Relaxed structures from a DFT study of an O vacancy near the interface of HfO2/SiO2 on Si(001)

They can include metastable forms and reference structures, such as a clean host or a free molecule. Learned potentials proposed many of the starting structures, and made any amorphous part.

A periodic cell (H8Hf66O259Si244, charge +2), relaxed in HSE06:
577
Lattice="10.8885 10.8885 0 -10.8885 10.8885 0 1.0762 -0.3654 37.9438" pbc="T T T"
O -7.995 13.616 0.124
O 2.855 13.605 0.125
O -2.561 8.094 0.188
O -2.562 18.988 0.183
Si -1.417 9.243 0.272
Si 4.03 14.73 0.285
Si -6.835 14.752 0.319
Si -1.425 20.147 0.262
Si 1.645 1.72 0.43
Si 2.013 7.052 0.375
Si -6.769 9.379 0.429
Si 4.107 9.386 0.422
Si 1.596 12.614 0.423
Si 2.013 17.943 0.377
Si -3.68 6.96 0.506
Si -3.683 17.858 0.499
Si -1.712 3.557 0.625
Si -3.376 12.691 0.63
Si 7.501 12.67 0.595
Si -1.707 14.462 0.63
Si 0.25 19.037 1.543
Si 0.251 8.136 1.554
Si -8.033 10.935 1.633
Si 2.83 10.937 1.619
Si 3.027 5.465 1.729
Si 5.638 8.193 1.743
Si -2.396 10.889 1.721
Si 8.488 10.893 1.719
Si -5.209 13.677 1.696
Si 5.669 13.666 1.663
Si 3.03 16.344 1.714
Si 0.121 2.753 1.839
Si -2.571 5.374 1.806
Si -5.245 8.183 1.75
Si -2.573 16.278 1.806
Si 0.11 13.651 1.859
Si -1.097 6.784 3
Si -9.353 9.533 2.997
Si 1.533 9.531 2.998
Si 7.037 9.565 3.048
Si -6.609 12.264 2.997
Si 4.27 12.263 2.978
Si -1.093 17.685 2.995
Si 1.562 4.152 3.068
Si -6.542 6.792 3.124
Si 4.349 6.804 3.129
Si -3.849 9.562 3.051
Si 1.566 15.047 3.069
Si -1.091 1.287 3.181
Si -3.964 4.103 3.159
Si -1.096 12.176 3.191
Si -3.951 15.006 3.175
Si -2.531 2.702 4.425
Si 0.218 5.482 4.441
Si -7.971 8.186 4.379
Si -2.477 8.158 4.37
Si 2.917 8.19 4.384
Si -5.247 10.911 4.389
Si 5.633 10.913 4.38
Si -7.958 13.627 4.381
Si -2.53 13.593 4.437
Si 2.931 13.625 4.376
Si 0.219 16.377 4.438
Si -2.478 19.051 4.369
Si -5.242 5.463 4.535
Si 5.646 5.473 4.542
Si -10.624 10.834 4.492
Si 0.263 10.832 4.495
Si -1.154 4.085 5.766
Si 4.256 4.081 5.801
Si -3.827 6.831 5.8
Si 1.573 6.842 5.774
Si -6.598 9.539 5.755
Si -1.147 9.493 5.79
Si 4.29 9.543 5.757
Si 6.989 12.25 5.769
Si -9.279 12.257 5.785
Si -3.898 12.25 5.778
Si 1.611 12.258 5.783
Si -1.148 14.979 5.769
Si 4.256 14.966 5.798
Si -3.825 17.726 5.804
Si 1.574 17.733 5.774
Si -1.146 20.385 5.788
Si 0.216 2.726 7.125
Si 2.914 5.472 7.13
Si -5.223 8.188 7.13
Si 5.666 8.193 7.133
Si -2.519 10.883 7.107
Si 8.368 10.885 7.104
Si -5.246 13.616 7.133
Si 0.219 13.615 7.126
Si 5.644 13.615 7.129
Si 2.915 16.359 7.127
Si -2.492 5.445 7.156
Si 0.212 8.155 7.158
Si -7.931 10.903 7.153
Si 2.957 10.905 7.154
Si -2.491 16.335 7.157
Si 0.212 19.046 7.156
Si -1.169 1.36 8.465
Si -3.886 4.08 8.487
Si 1.563 4.114 8.48
Si -6.59 6.808 8.481
Si -1.141 6.804 8.526
Si 4.299 6.81 8.481
Si -9.313 9.528 8.489
Si -3.857 9.545 8.491
Si 1.575 9.527 8.488
Si 7.032 9.549 8.492
Si -1.167 12.249 8.466
Si -6.57 12.265 8.514
Si 4.321 12.266 8.513
Si -3.885 14.969 8.488
Si 1.566 15.003 8.48
Si -1.139 17.695 8.526
Si 2.956 2.783 9.824
Si -5.236 5.445 9.85
Si 5.652 5.445 9.849
Si -7.932 8.18 9.847
Si 2.956 8.18 9.848
Si 0.173 10.867 9.817
Si 11.061 10.868 9.816
Si -2.536 13.594 9.842
Si 8.351 13.595 9.843
Si 2.959 13.673 9.824
Si 0.214 5.441 9.874
Si -2.518 8.176 9.866
Si 8.372 8.178 9.864
Si -5.19 10.91 9.858
Si 5.7 10.913 9.859
Si 0.216 16.33 9.873
Si 1.565 1.378 11.058
Si 1.568 12.267 11.056
Si -1.2 4.085 11.181
Si -3.898 6.818 11.205
Si 1.588 6.821 11.205
Si 6.991 6.819 11.201
Si -6.529 9.533 11.185
Si 4.36 9.533 11.183
Si -1.198 14.973 11.178
Si 1.59 17.709 11.205
Si 4.318 4.104 11.255
Si -1.179 9.538 11.251
Si 9.71 9.539 11.251
Si -3.857 12.245 11.273
Si 7.031 12.247 11.275
Si 4.32 14.994 11.258
Si 0.176 2.654 12.415
Si -7.917 10.973 12.386
Si 2.974 10.975 12.384
Si 0.178 13.542 12.412
Si -2.545 16.356 12.55
Si -2.545 5.467 12.556
Si 2.968 5.515 12.59
Si -5.202 8.18 12.62
Si 0.223 8.174 12.564
Si 5.686 8.18 12.616
Si -5.209 13.618 12.639
Si 5.68 13.619 12.644
Si 2.97 16.405 12.592
Si 0.223 19.062 12.563
Si -2.554 10.849 12.683
Si 8.334 10.85 12.683
Si 1.531 4.043 13.688
Si -9.217 9.605 13.727
Si 1.673 9.606 13.723
Si 1.532 14.931 13.686
Si -1.156 6.819 13.916
Si -6.606 12.203 13.911
Si -1.096 12.213 13.905
Si 4.282 12.203 13.912
Si 9.79 12.212 13.909
Si -1.157 17.707 13.911
Si -6.632 6.922 14.035
Si 4.257 6.92 14.03
Si -3.87 15.016 13.994
Si 7.018 15.015 14.003
Si -3.88 9.481 14.137
Si 7.005 9.48 14.133
Si 2.621 2.518 15.043
Si 0.046 5.179 15.048
Si 2.622 13.408 15.044
Si 0.046 16.069 15.042
Si 0.566 0.187 15.142
Si 0.568 11.077 15.139
Si -2.16 2.973 15.162
Si -7.604 8.779 15.199
Si 3.285 8.775 15.193
Si -5.788 10.404 15.214
Si 5.1 10.402 15.213
Si -2.159 13.864 15.154
Si -5.026 5.768 15.296
Si 5.862 5.765 15.289
Si 8.239 7.846 15.444
Si -2.646 7.848 15.453
O 1.567 1.396 15.588
O 1.568 12.285 15.591
O -1.047 4.085 15.656
O -1.046 14.974 15.651
O -3.824 6.768 15.759
O 7.063 6.765 15.757
H 0.828 5.801 16.139
H 0.83 16.693 16.131
O 3.042 3.334 16.386
O 3.049 14.227 16.384
O 0.322 10.249 16.539
O -2.728 13.101 16.485
O 8.164 13.098 16.495
O 0.322 21.143 16.546
H -5.511 10.831 16.616
H 5.377 10.826 16.615
O 5.136 5.379 16.698
O 2.5 8.65 16.664
O 5.141 16.278 16.709
O 2.504 19.55 16.673
O -1.981 8.102 16.948
O -1.981 18.998 16.935
Si 1.295 9.362 17.501
Si 1.293 20.256 17.509
Si 2.577 3.394 17.928
Si 2.582 14.289 17.926
O -4.43 14.411 17.93
O 6.461 14.413 17.932
O -0.854 5.932 17.996
Si -3.027 13.608 17.983
Si 7.861 13.607 17.993
O -0.858 16.823 17.976
O 1.06 3.995 18.069
Si 5.305 4.636 18.105
O 1.063 14.889 18.061
Si 5.311 15.53 18.114
Si -1.092 7.522 18.18
O 0.346 8.258 18.207
Si -1.096 18.413 18.167
O 0.342 19.145 18.202
O -1.675 3.491 18.487
O -8.237 12.802 18.549
O 2.654 12.808 18.545
O -1.675 14.382 18.475
O 3.814 4.214 18.614
Si -0.394 4.506 18.627
O 3.818 15.108 18.617
Si -0.395 15.4 18.61
O -8.927 10.265 18.683
O 1.974 10.265 18.665
O -3.383 12.373 18.94
O 7.495 12.376 18.952
O -4.948 5.567 19.294
O 5.923 5.569 19.283
Si -8.84 11.66 19.492
Si 2.056 11.657 19.478
O -1.846 7.766 19.633
O -1.86 18.654 19.615
O 0.542 1.272 19.871
O 0.552 12.149 19.872
O -4.216 10.077 19.961
O 6.649 10.088 19.987
O -0.18 4.737 20.207
Si -3.351 11.437 20.233
O -0.188 15.634 20.19
Si 7.522 11.446 20.25
O -1.767 11.129 20.477
O 9.108 11.147 20.496
Si -4.51 5.184 20.802
O 2.924 11.493 20.832
Si -4.537 16.081 20.794
O -7.98 11.505 20.85
Si -0.496 11.917 21.046
Si -0.5 1.041 21.052
O -3.067 4.543 21.109
O -3.094 15.442 21.101
Si -1.684 7.994 21.227
Si -1.7 18.885 21.208
Hf -4.883 8.786 21.263
Hf 5.97 8.8 21.289
O 5.276 15.047 21.441
O -5.635 15.053 21.439
O -4.524 6.653 21.513
O 6.331 6.665 21.499
O -3.834 12.114 21.612
O 7.038 12.124 21.63
O -0.557 19.85 21.638
O 3.238 5.778 21.708
O -0.539 8.952 21.665
O 3.246 16.663 21.661
Hf -1.171 4.481 21.815
Hf -1.19 15.36 21.787
O -0.851 2.423 21.908
O -6.725 8.24 21.912
O -0.855 13.305 21.887
O 4.133 8.246 21.956
O -3.045 8.55 22.033
O 7.826 8.55 22.018
O -1.568 6.581 22.081
O -1.577 17.472 22.061
O 1.56 18.616 22.139
O 2.816 3.173 22.182
Si 3.871 4.377 22.205
O 1.54 7.703 22.222
O 2.835 14.058 22.157
Si 3.881 15.271 22.181
O 0.184 0.302 22.329
O 0.175 11.181 22.332
Si 3.003 7.194 22.426
Si 3.014 18.088 22.368
O -5.442 10.241 22.563
O 5.405 10.261 22.582
Hf 3.109 11.94 22.728
Hf -7.784 11.945 22.753
O 0.372 15.704 23.126
Hf 0.703 20.143 23.117
O 0.389 4.837 23.166
Hf 0.696 9.257 23.166
Hf -3.316 6.631 23.322
O -8.283 9.979 23.278
O 2.592 9.991 23.297
Hf -3.334 17.534 23.297
Hf -4.322 11.743 23.491
Hf 6.559 11.746 23.509
O -6.015 12.827 23.547
O 4.85 12.806 23.578
O 1.582 12.728 23.717
O 1.579 1.842 23.751
O -4.424 5.008 23.84
O 3.836 15.496 23.84
O -4.446 15.919 23.822
Hf -0.462 1.556 23.936
O 3.832 4.589 23.869
Hf -0.456 12.448 23.926
O -2.054 15.769 23.931
O -2.036 4.884 23.97
O -2.491 12.876 23.986
O 8.396 12.878 24.008
O 3.339 18.098 24.042
O 3.336 7.2 24.106
O -5.011 7.598 24.067
O 5.864 7.617 24.054
Hf -6.435 9.184 24.097
Hf 4.435 9.207 24.143
Hf 1.834 14.739 24.145
Hf 1.83 3.849 24.181
O 0.57 18.741 24.649
Hf -0.46 6.062 24.733
O 0.586 7.857 24.727
O -0.238 10.638 24.75
O 10.64 10.629 24.733
Hf -0.472 16.95 24.677
O -2.175 18.353 24.748
O -2.165 7.453 24.791
O -4.676 10.165 24.891
O 6.204 10.166 24.895
Hf 5.023 5.932 24.996
Hf -3.396 14.509 24.972
Hf 7.497 14.504 25.018
Hf 5.031 16.804 24.995
O 3.696 11.205 25.137
O -7.19 11.255 25.073
O 0.106 13.968 25.239
O 0.094 3.087 25.257
O 1.358 16.389 25.426
O 1.367 5.494 25.495
O -4.332 12.58 25.505
O 6.552 12.577 25.519
Hf -6.364 13.105 25.674
Hf 4.513 13.079 25.7
O 2.696 3.034 25.929
O 2.694 13.917 25.879
O -5.292 14.919 25.917
O 5.574 14.903 25.949
O -7.189 8.786 26.002
Hf 2.145 18.214 25.994
Hf 2.159 7.309 26.08
O 3.7 8.765 26.072
O 6.678 6.324 26.314
O -4.192 6.285 26.35
O -2.272 9.781 26.53
O 8.597 9.8 26.502
O 3.736 16.922 26.511
O -1.098 6.026 26.622
O 3.766 5.974 26.589
O -1.106 16.917 26.561
Hf 8.301 7.624 26.738
Hf -4.055 10.668 26.727
Hf 6.815 10.678 26.742
Hf -2.59 7.59 26.78
Hf -0.351 10.441 26.798
Hf 10.522 10.434 26.777
O 1.446 0.796 26.884
O -2.912 3.758 26.919
O 1.282 9.124 26.943
Hf -7.875 10.487 26.873
O 1.462 11.676 26.914
O -2.9 14.668 26.872
O 1.287 20.032 26.859
Hf 3.027 10.476 26.957
O -0.956 12.365 27.027
O 9.924 12.355 27.038
Hf 0.909 2.735 27.127
Hf 0.933 13.619 27.114
O -6.204 11.82 27.341
O 4.684 11.819 27.374
O -4.391 8.857 27.558
O 6.501 8.858 27.566
Hf -4.374 15.86 27.841
Hf -4.376 4.927 27.903
O -0.889 18.866 27.955
O -0.91 7.946 28.054
O 1.897 17.771 28.051
O -0.52 3.922 28.198
O 1.995 6.906 28.174
O -3.647 12.089 28.158
O 7.245 12.057 28.178
O -0.504 14.835 28.177
Hf -2.016 13.432 28.317
O 2.236 14.64 28.322
O 2.172 3.831 28.396
Hf 8.864 13.384 28.382
O -5.971 14.589 28.407
O 4.904 14.602 28.493
Hf 3.362 16.343 28.486
O -2.847 17.117 28.497
Hf 3.416 5.447 28.557
O -2.856 6.173 28.57
Hf -0.926 5.864 28.74
Hf -0.912 16.804 28.671
O -5.694 6.408 28.842
O -8.104 9.703 28.842
O 5.224 6.413 28.889
O 10.603 10.323 28.878
O -0.307 10.374 28.89
Hf 0.799 8.542 29.027
O 2.724 9.752 28.966
Hf 0.847 19.42 28.961
Hf -5.333 12.794 29.13
Hf 5.586 12.798 29.205
O 0.845 1.861 29.367
Hf -5.146 8.334 29.364
Hf 5.781 8.361 29.389
O 0.813 12.789 29.441
O 7.311 14.374 29.426
O -3.545 14.508 29.36
O -5.492 10.509 29.66
O 5.411 10.517 29.651
O -7.169 12.404 29.869
O 3.704 12.427 29.903
O 0.186 6.921 30.136
O 0.136 17.879 30.096
Hf 2.299 2.872 30.177
Hf 2.309 13.866 30.218
O 9.236 12.714 30.268
O -1.759 12.812 30.273
O -3.546 8.215 30.375
O 7.375 8.227 30.394
O 2.828 16.001 30.364
Hf -7.291 10.348 30.497
O 3.229 4.755 30.561
Hf 3.643 10.423 30.554
Hf 10.851 11.342 30.59
Hf -0.082 11.406 30.618
O -1.222 4.544 30.821
O -1.336 15.569 30.757
O -6.499 8.478 30.872
O 4.444 8.521 30.917
O 0.952 20.276 30.887
O 0.701 9.39 30.95
O 5.858 13.372 31.25
O -5.047 13.533 31.151
Hf -2.934 14.269 31.252
Hf 7.953 14.127 31.406
O 2.013 0.905 31.606
O 1.877 11.726 31.618
O 1.051 14.58 31.715
O 1.26 3.664 31.809
Si -3.24 8.384 31.941
Si -0.192 4.416 32.048
Si 7.701 8.432 31.958
O 3.507 14.292 32.041
Si -0.313 15.396 31.995
O -3.796 4.921 32.094
O -3.799 15.86 32.082
Hf 0.261 18.77 32.141
O 2.419 7.256 32.208
Hf 0.205 7.846 32.164
O -1.771 7.865 32.216
O -1.734 18.754 32.218
O -3.543 9.927 32.338
O 7.435 9.972 32.339
O 9.863 10.95 32.285
O -1.255 11.254 32.317
O 2.392 18.122 32.261
Hf 2.581 5.325 32.463
Si 4.814 13.483 32.5
Hf 2.521 16.087 32.468
O 0.42 5.794 32.622
O 7.841 12.611 32.65
O 0.331 16.721 32.624
O 3.179 9.842 32.703
O -7.537 9.921 32.703
O -3.626 12.53 32.747
Si -5.228 13.07 32.697
O -4.421 7.566 32.767
O 6.475 7.618 32.777
O 4.205 11.998 32.822
O -6.559 12.166 32.8
O 4.718 5.959 32.91
O 4.717 16.824 32.942
Hf -6.828 7.951 32.965
Hf 4.111 8.024 32.962
Si -2.687 11.125 32.993
Si 8.401 11.14 32.951
Si -8.039 11.433 32.979
Si 2.693 11.364 32.997
O -1.006 3.526 33.144
Si -4.521 5.909 33.113
Si 6.369 5.962 33.102
O -1.172 14.455 33.052
O -5.412 14.211 33.848
O 5.41 14.176 33.844
O 0.251 8.73 33.927
O 0.289 19.603 33.929
O 2.033 0.839 34.293
O 1.892 11.659 34.324
O 2.522 5.192 34.403
O 2.431 16.106 34.419
O -3.709 5.828 34.519
O 7.158 5.852 34.515
O -2.779 10.939 34.594
O 8.253 10.952 34.565
Si -0.932 14.3 34.729
Si -0.876 3.408 34.81
O 3.442 7.615 34.779
O 3.414 18.514 34.802
O 0.59 13.754 35.067
O 0.651 2.867 35.151
O -1.625 7.431 35.242
O -2.134 13.345 35.194
O -1.632 18.33 35.231
O 3.493 2.62 35.334
O -1.265 4.889 35.307
O 3.467 13.402 35.313
O 8.809 13.367 35.296
O -1.305 15.766 35.269
Si 2.476 6.453 35.43
Si -0.138 8.117 35.366
Si -5.787 13.749 35.415
Si 5.095 13.665 35.383
Si 2.44 17.354 35.446
Si -0.145 19.023 35.367
Si 1.998 1.964 35.479
Si -2.414 6.038 35.499
O -4.738 12.479 35.517
O 6.195 12.451 35.511
Si 1.936 12.832 35.459
Si -2.422 16.944 35.486
O 0.957 6.961 35.64
Si -3.13 12.138 35.628
Si 7.804 12.119 35.592
O 0.932 17.873 35.714
O -0.064 9.179 36.611
O -5.423 14.728 36.649
O 5.421 14.674 36.615
O -0.095 20.1 36.602
O 1.946 1.216 36.902
O 2.873 5.909 36.897
O 1.851 12.149 36.915
O 2.87 16.8 36.903
O -3.039 5.99 36.987
O -3.033 16.88 36.979
O -2.774 11.711 37.111
O 8.123 11.661 37.089
H -0.18 3.621 37.231
H -5.05 9.586 37.159
H 5.826 9.591 37.151
H -0.192 14.493 37.219
O -6.784 7.893 37.889
O 4.1 7.89 37.878
